According to r2SCAN+rVV10, CdTe2 [P-421m, No. 113] has a magnetic moment of 0.0 μ_B/atom.
At the r2SCAN level, HgTl3 [Pm-3m, No. 221] shows a magnetic moment of 0.0 μ_B/atom.
At the HSE06 level, Cu2BeSiS4 [I-4] shows a magnetic moment of 0.0 μ_B/atom.
According to PBEsol, Re3Ni [Pm-3m, No. 221] has a magnetic moment of 0.0 μ_B/atom.
According to HSE06+D3, Ga10WO15Se2 [Pm, No. 6] has a magnetic moment of 0.0 μ_B/atom.
According to r2SCAN, TlPO3 [P21/c] has a magnetic moment of 0.0 μ_B/atom.
According to r2SCAN, Y2PaRu2 [C2/c] has a magnetic moment of 0.0 μ_B/atom.
According to r2SCAN+rVV10, Cs3NaAg2Si3Te9 [P213] has a magnetic moment of 0.0 μ_B/atom.
According to r2SCAN, L12 LaSn3 [Pm-3m] has a magnetic moment of 0.0 μ_B/atom.
According to r2SCAN+rVV10, Nb3Ir4In2Sb3 [P-43m, No. 215] has a magnetic moment of 0.0 μ_B/atom.
According to r2SCAN, Mg3Ta4ReAu4 [P4/mmm, No. 123] has a magnetic moment of 0.0 μ_B/atom.
At the r2SCAN level, BePtS2 [P42/mmc] shows a magnetic moment of 0.0 μ_B/atom.
At the r2SCAN level, LaYGa2O6 [R3, No. 146] shows a magnetic moment of 0.0 μ_B/atom.
At the r2SCAN level, MgPdF6 [P-31c, No. 163] shows a magnetic moment of 0.0 μ_B/atom.
At the r2SCAN level, ScNbN2 [P21/m] shows a magnetic moment of 0.0 μ_B/atom.
At the r2SCAN+D4 level, mitrofanovite Pt3Te4 [R-3m] shows a magnetic moment of 0.0 μ_B/atom.
At the r2SCAN level, Be10Si3O16 [P-4, No. 81] shows a magnetic moment of 0.0 μ_B/atom.
At the r2SCAN level, LiSrAsO4 [P63, No. 173] shows a magnetic moment of 0.0 μ_B/atom.
At the r2SCAN level, AlO(OH) [R3m, No. 160] shows a magnetic moment of 0.0 μ_B/atom.
According to r2SCAN+U, Cu4Ge9O20 [I41/a] has a magnetic moment of 0.0 μ_B/atom.
At the r2SCAN level, K3BaHf2W2O12 [P-4m2, No. 115] shows a magnetic moment of 0.0 μ_B/atom.
According to r2SCANh, CuAlSiAs2S [C2221, No. 20] has a magnetic moment of 0.0 μ_B/atom.
According to r2SCAN+U, Zn3MoO6 [R3, No. 146] has a magnetic moment of 0.0 μ_B/atom.
At the r2SCAN level, Sc4Ti3O12 [R3m, No. 160] shows a magnetic moment of 0.0 μ_B/atom.